DFT results

| Formula | Symmetry | System | Functional | Remark | Isotropic hyperfine coupling constant of ¹⁷⁷Hf [MHz] | ¹⁷⁷Hf dipolar HFC A_dip (A∥ = A_iso + 2A_dip) [MHz] |
|---|---|---|---|---|---|---|
| HfO₂ | Pca2₁ | titanium–oxygen defect pair (Ti_Hf–Oᵢ), charge +1, spin 1/2, about C1 symmetry, nucleus: Hf with 7 O at 2.03 to 2.25 Å, 4.61 Å from the atom with the most spin | PBEsol on HSE06 geometries | this charge is never the stable one; the electron may be partly the host's own; the isotropic part lacks core polarization | 5.39 | 0.90 |